Computed values

According to r2SCAN+rVV10, one Ne atom in a-C:H (36 at.% H, C96H54) (remark: not checked against measurements; the glass is a bond-switching model) has a solution energy at the lowest site (from the free gas, negative if bound, median over 5 cells) of -0.14 eV and a solution energy at the lowest site with zero-point energy (from the free gas, negative if bound, median over 5 cells) of -0.13 eV.

At the PBE0-D3(BJ) on r2SCAN+rVV10 geometries level, one HCl molecule in non-crystalline silicon oxycarbide containing 9 atom % C but no H (simulation cell Si42C10O64) (remark: not checked against measurements; the glass is a bond-switching model; for the intact gas, which may also react with the glass) shows a solution energy at the lowest site (from the free gas, negative if bound, median over 5 cells) of -0.48 eV.

At the rev-vdW-DF2 on r2SCAN+rVV10 geometries level, one He atom in non-crystalline Si4O5N2 (remark: not checked against measurements; a learned potential made the glass) shows a solution energy at the lowest site (from the free gas, negative if bound, median over 5 cells) of -0.05 eV.

At the r2SCAN on r2SCAN+rVV10 geometries level, one NH3 molecule in fluorosilicate glass (SiOF) with 7% F (modelled as Si36F8O68) (remark: not checked against measurements; the glass is a bond-switching model) shows a solution energy at the lowest site (from the free gas, negative if bound, median over 5 cells) of -0.39 eV.

At the r2SCAN+rVV10 level, one CO molecule in organosilicate glass (SiCOH) with one methyl group to each Si (modelled as Si22C22O33H66) (remark: not checked against measurements; the glass is a bond-switching model) shows a solution energy at the lowest site (from the free gas, negative if bound, median over 5 cells) of -0.25 eV and a solution energy at the lowest site with zero-point energy (from the free gas, negative if bound, median over 5 cells) of -0.22 eV.

At the rev-vdW-DF2 on r2SCAN+rVV10 geometries level, one H2O molecule in amorphous SiO2 (remark: not checked against measurements; a learned potential made the glass) shows a solution energy at the lowest site (from the free gas, negative if bound, median over 5 cells) of -0.39 eV.

According to r2SCAN on r2SCAN+rVV10 geometries, one HCl molecule in P-doped silica glass (PSG, atomic P/Si = 1/8, Si32P4O74 supercell) (remark: not checked against measurements; the glass is a bond-switching model; for the intact gas, which may also react with the glass) has a solution energy at the lowest site (from the free gas, negative if bound, median over 5 cells) of -0.20 eV.

According to rev-vdW-DF2 on r2SCAN+rVV10 geometries, one H2O molecule in methyl-terminated OSG (SiCOH) with Me/Si ≈ 0.67 (Si27C18O45H54 cell) (remark: not checked against measurements; the glass is a bond-switching model) has a solution energy at the lowest site (from the free gas, negative if bound, median over 5 cells) of -0.44 eV.

At the PBE0-D3(BJ) on r2SCAN+rVV10 geometries level, one NO molecule in a-SiCN:H with 39 at.% H (modeled as Si36N22C28H54) (remark: not checked against measurements; the glass is a bond-switching model; the search can miss sites where the gas takes an electron or reacts) shows a solution energy at the lowest site (from the free gas, negative if bound, median over 5 cells) of -0.25 eV.

According to rev-vdW-DF2 on r2SCAN+rVV10 geometries, one NH3 molecule in amorphous SiBCN network in which 8% of the atoms are hydrogen (simulation cell Si28B24N54C8H10) (remark: not checked against measurements; the glass is a bond-switching model; for the intact gas, which may also react with the glass; in some cells counted from a lower form of the glass) has a solution energy at the lowest site (from the free gas, negative if bound, median over 5 cells) of -1.32 eV.

At the rev-vdW-DF2 on r2SCAN+rVV10 geometries level, one Ar atom in amorphous Si36O75H6 cell representing SiO2 with one OH per six silicon atoms (remark: not checked against measurements; the glass is a bond-switching model) shows a solution energy at the lowest site (from the free gas, negative if bound, median over 5 cells) of -0.24 eV.

At the r2SCAN+rVV10 level, one NO molecule in amorphous Si40C44H60 (SiC:H, [H] = 42 at.%) (remark: not checked against measurements; the glass is a bond-switching model; the search can miss sites where the gas takes an electron or reacts) shows a solution energy at the lowest site (from the free gas, negative if bound, median over 5 cells) of -0.27 eV and a solution energy at the lowest site with zero-point energy (from the free gas, negative if bound, median over 5 cells) of -0.23 eV.

At the rev-vdW-DF2 on r2SCAN+rVV10 geometries level, one NO molecule in amorphous SiOCN network in which 11% of the atoms are hydrogen (simulation cell Si40O40N18C10H14) (remark: not checked against measurements; the glass is a bond-switching model; the search can miss sites where the gas takes an electron or reacts) shows a solution energy at the lowest site (from the free gas, negative if bound, median over 5 cells) of -0.35 eV.

According to r2SCAN on r2SCAN+rVV10 geometries, one NO molecule in amorphous silicon nitride with 20 at.% incorporated H (SiN:H, simulated as Si44N62H26) (remark: not checked against measurements; the glass is a bond-switching model; the search can miss sites where the gas takes an electron or reacts; in some cells a lower site may be missing) has a solution energy at the lowest site (from the free gas, negative if bound, median over 5 cells) of 0.13 eV.

At the rev-vdW-DF2 on r2SCAN+rVV10 geometries level, one H2 molecule in Si28B6P4O75 model of BPSG with three B and two P for every 14 Si (remark: not checked against measurements; the glass is a bond-switching model) shows a solution energy at the lowest site (from the free gas, negative if bound, median over 5 cells) of -0.14 eV.

At the rev-vdW-DF2 on r2SCAN+rVV10 geometries level, one CO2 molecule in organosilica glass (SiCOH) with Si:CH3 = 3:1 (model composition Si30C10O55H30) (remark: not checked against measurements; the glass is a bond-switching model) shows a solution energy at the lowest site (from the free gas, negative if bound, median over 5 cells) of -0.35 eV.

According to r2SCAN on r2SCAN+rVV10 geometries, one N2 molecule in amorphous hydrogenated silicon with 10 at.% hydrogen content (simulated as H12Si108) (remark: not checked against measurements; a learned potential made the glass; for the intact gas, which may also react with the glass) has a solution energy at the lowest site (from the free gas, negative if bound, median over 5 cells) of 0.30 eV.

According to r2SCAN+rVV10, one He atom in non-crystalline GeS2 (remark: not checked against measurements; a learned potential made the glass) has a solution energy at the lowest site (from the free gas, negative if bound, median over 5 cells) of -0.02 eV and a solution energy at the lowest site with zero-point energy (from the free gas, negative if bound, median over 5 cells) of -0.01 eV.

According to PBE0-D3(BJ) on r2SCAN+rVV10 geometries, one HF molecule in sp²-hybridized amorphous BN (remark: not checked against measurements; the glass is a bond-switching model; for the intact gas, which may also react with the glass) has a solution energy at the lowest site (from the free gas, negative if bound, median over 5 cells) of -0.53 eV.

At the r2SCAN+rVV10 level, one H2O molecule in non-crystalline TiO2 (remark: not checked against measurements; a learned potential made the glass; for the intact gas, which may also react with the glass) shows a solution energy at the lowest site (from the free gas, negative if bound, median over 5 cells) of -0.79 eV and a solution energy at the lowest site with zero-point energy (from the free gas, negative if bound, median over 5 cells) of -0.67 eV.

According to r2SCAN+rVV10, one N2 molecule in non-crystalline Ta2O5 (remark: not checked against measurements; a learned potential made the glass) has a solution energy at the lowest site (from the free gas, negative if bound, median over 5 cells) of 0.10 eV and a solution energy at the lowest site with zero-point energy (from the free gas, negative if bound, median over 5 cells) of 0.17 eV.

According to PBE0-D3(BJ) on r2SCAN+rVV10 geometries, one HCl molecule in carbon-bridged OSG (SiCOH) with bridging CH2:O = 1:3 (model Si32C16O48H32) (remark: not checked against measurements; the glass is a bond-switching model) has a solution energy at the lowest site (from the free gas, negative if bound, median over 5 cells) of -0.49 eV.